Relaxed structures from a DFT study of Sc on Ga's site in GaSb (F-43m)

They can include metastable forms, forms that only their symmetry keeps from distorting, and reference structures, such as a clean host or a free molecule. Many lattices were held, and may come from another functional. Learned potentials proposed many of the starting structures, and made any amorphous part.

A supercell with the defect (107 Ga, 108 Sb and 1 Sc atoms), relaxed in r2SCAN:
216
Lattice="0.0002 0 -18.3959 18.3976 0 -0.0002 0 -18.3979 0" pbc="T T T"
Ga 15.369 -15.295 -18.393
Ga 6.118 -12.251 -18.394
Ga 0.018 -6.15 -18.393
Ga 9.162 -3.104 -18.392
Sc 12.275 -0.013 -18.383
Sb 1.534 -16.864 -16.864
Sb 7.664 -16.863 -16.863
Sb 4.597 -13.797 -16.862
Sb 10.731 -13.797 -16.864
Sb 16.89 -13.771 -16.861
Sb 1.54 -10.725 -16.859
Sb 7.664 -10.73 -16.862
Sb 13.799 -10.73 -16.863
Sb 4.592 -7.673 -16.859
Sb 10.731 -7.668 -16.862
Sb 16.866 -7.667 -16.862
Sb 1.534 -4.601 -16.862
Sb 7.638 -4.626 -16.859
Sb 13.798 -4.6 -16.863
Sb 4.597 -1.533 -16.863
Sb 16.865 -1.533 -16.864
Sb 13.889 -16.771 -16.774
Sb 10.635 -1.624 -16.771
Ga 15.368 -18.391 -15.293
Ga 0.005 -15.331 -15.329
Ga 6.132 -15.331 -15.33
Ga 12.27 -15.295 -15.293
Ga 3.068 -12.265 -15.328
Ga 9.2 -12.265 -15.33
Ga 15.334 -12.26 -15.328
Ga 0.001 -9.198 -15.327
Ga 6.132 -9.2 -15.327
Ga 12.266 -9.2 -15.327
Ga 3.065 -6.133 -15.327
Ga 9.198 -6.138 -15.327
Ga 15.331 -6.133 -15.33
Ga 0 -3.066 -15.33
Ga 6.127 -3.068 -15.328
Ga 12.258 -3.103 -15.294
Ga 3.066 0 -15.328
Ga 9.162 -0.002 -15.292
Sb 4.598 -16.863 -13.795
Sb 10.732 -16.864 -13.795
Sb 16.892 -16.862 -13.77
Sb 1.534 -13.796 -13.795
Sb 7.665 -13.798 -13.798
Sb 13.802 -13.771 -13.771
Sb 4.599 -10.732 -13.795
Sb 10.731 -10.731 -13.795
Sb 16.867 -10.73 -13.795
Sb 1.533 -7.665 -13.795
Sb 7.663 -7.668 -13.795
Sb 13.8 -7.667 -13.795
Sb 4.597 -4.602 -13.795
Sb 10.729 -4.627 -13.769
Sb 16.864 -4.599 -13.798
Sb 1.534 -1.534 -13.796
Sb 7.638 -1.536 -13.771
Sb 13.797 -1.533 -13.796
Ga 3.067 -15.33 -12.263
Ga 9.199 -15.331 -12.263
Ga 15.333 -15.331 -12.259
Ga 0.001 -12.265 -12.263
Ga 6.133 -12.266 -12.264
Ga 3.066 -9.2 -12.263
Ga 9.197 -9.2 -12.263
Ga 15.335 -9.198 -12.263
Ga 0 -6.133 -12.264
Ga 6.132 -6.134 -12.263
Ga 3.066 -3.069 -12.263
Ga 9.198 -3.068 -12.259
Ga 15.331 -3.067 -12.264
Ga 12.266 -0.001 -12.261
Ga 6.117 -18.396 -12.247
Ga 12.264 -12.25 -12.247
Ga 12.267 -6.15 -12.246
Ga 0.018 -0.003 -12.247
Sb 1.541 -16.862 -10.723
Sb 7.664 -16.863 -10.73
Sb 13.798 -16.865 -10.73
Sb 4.599 -13.797 -10.731
Sb 10.731 -13.796 -10.729
Sb 16.866 -13.796 -10.729
Sb 1.534 -10.732 -10.73
Sb 7.664 -10.732 -10.731
Sb 13.802 -10.724 -10.724
Sb 4.598 -7.666 -10.731
Sb 10.729 -7.674 -10.723
Sb 16.866 -7.665 -10.732
Sb 1.533 -4.601 -10.732
Sb 7.663 -4.602 -10.73
Sb 13.799 -4.601 -10.73
Sb 4.592 -1.537 -10.725
Sb 10.731 -1.533 -10.73
Sb 16.866 -1.535 -10.73
Ga 0.001 -15.33 -9.197
Ga 6.132 -15.33 -9.198
Ga 12.266 -15.33 -9.198
Ga 3.067 -12.265 -9.197
Ga 9.197 -12.265 -9.198
Ga 15.334 -12.265 -9.196
Ga 0.001 -9.199 -9.198
Ga 6.132 -9.2 -9.198
Ga 12.266 -9.2 -9.196
Ga 3.067 -6.133 -9.198
Ga 9.197 -6.134 -9.197
Ga 15.334 -6.133 -9.199
Ga 0.001 -3.069 -9.199
Ga 6.132 -3.069 -9.197
Ga 12.265 -3.069 -9.198
Ga 3.068 0 -9.197
Ga 9.198 0 -9.197
Ga 15.334 -0.001 -9.198
Sb 4.593 -16.862 -7.671
Sb 10.732 -16.864 -7.666
Sb 16.866 -16.864 -7.667
Sb 1.533 -13.797 -7.665
Sb 7.663 -13.796 -7.667
Sb 13.799 -13.796 -7.667
Sb 4.599 -10.732 -7.666
Sb 10.729 -10.726 -7.671
Sb 16.866 -10.732 -7.665
Sb 1.534 -7.666 -7.666
Sb 7.664 -7.666 -7.665
Sb 13.802 -7.672 -7.672
Sb 4.6 -4.601 -7.666
Sb 10.73 -4.601 -7.667
Sb 16.867 -4.602 -7.668
Sb 1.54 -1.537 -7.673
Sb 7.664 -1.534 -7.667
Sb 13.798 -1.533 -7.667
Ga 3.066 -15.33 -6.133
Ga 9.198 -15.33 -6.136
Ga 15.331 -15.332 -6.133
Ga 0.001 -12.266 -6.131
Ga 6.132 -12.265 -6.132
Ga 12.267 -12.251 -6.146
Ga 3.067 -9.199 -6.132
Ga 9.197 -9.199 -6.133
Ga 15.334 -9.2 -6.132
Ga 0.002 -6.134 -6.133
Ga 6.133 -6.133 -6.132
Ga 12.263 -6.15 -6.147
Ga 3.068 -3.069 -6.133
Ga 9.199 -3.067 -6.133
Ga 15.333 -3.068 -6.138
Ga 0.017 0.002 -6.147
Ga 6.118 -0.002 -6.146
Ga 12.265 -0.001 -6.133
Sb 1.535 -16.863 -4.601
Sb 7.641 -16.861 -4.624
Sb 13.797 -16.864 -4.602
Sb 4.597 -13.796 -4.602
Sb 10.728 -13.774 -4.624
Sb 16.864 -13.798 -4.6
Sb 1.533 -10.732 -4.601
Sb 7.663 -10.73 -4.602
Sb 13.799 -10.73 -4.602
Sb 4.599 -7.666 -4.601
Sb 10.73 -7.668 -4.601
Sb 16.867 -7.667 -4.602
Sb 1.535 -4.601 -4.602
Sb 7.665 -4.599 -4.599
Sb 13.801 -4.625 -4.626
Sb 4.598 -1.534 -4.601
Sb 10.73 -1.533 -4.601
Sb 16.891 -1.536 -4.626
Ga 9.166 -18.39 -3.098
Ga 0.001 -15.332 -3.066
Ga 6.129 -15.33 -3.067
Ga 12.258 -15.299 -3.099
Ga 3.066 -12.264 -3.068
Ga 9.198 -12.261 -3.067
Ga 15.331 -12.265 -3.066
Ga 0.001 -9.2 -3.068
Ga 6.132 -9.199 -3.068
Ga 12.265 -9.2 -3.067
Ga 3.068 -6.134 -3.068
Ga 9.199 -6.134 -3.066
Ga 15.333 -6.137 -3.067
Ga 0.005 -3.068 -3.067
Ga 6.132 -3.067 -3.066
Ga 12.268 -3.104 -3.103
Ga 3.067 0 -3.067
Ga 15.367 -0.004 -3.103
Sb 10.654 -16.786 -1.612
Sb 13.887 -1.624 -1.627
Sb 4.598 -16.864 -1.533
Sb 16.866 -16.865 -1.535
Sb 1.534 -13.796 -1.535
Sb 7.641 -13.774 -1.537
Sb 13.798 -13.797 -1.535
Sb 4.593 -10.726 -1.536
Sb 10.732 -10.731 -1.533
Sb 16.866 -10.731 -1.535
Sb 1.541 -7.673 -1.536
Sb 7.663 -7.668 -1.534
Sb 13.798 -7.667 -1.534
Sb 4.598 -4.601 -1.534
Sb 10.732 -4.602 -1.533
Sb 16.892 -4.627 -1.536
Sb 1.535 -1.533 -1.534
Sb 7.664 -1.532 -1.534
Ga 3.067 -15.33 0
Ga 9.166 -15.299 -0.008
Ga 12.266 -12.264 0.001
Ga 0.017 -12.25 -0.002
Ga 3.067 -9.2 0
Ga 9.198 -9.2 0
Ga 15.334 -9.199 0
Ga 6.117 -6.15 -0.002
Ga 12.266 -6.136 0.001
Ga 3.067 -3.069 0
Ga 15.367 -3.103 -0.008
Ga 0.003 -0.001 0
Ga 6.131 -0.001 0.001
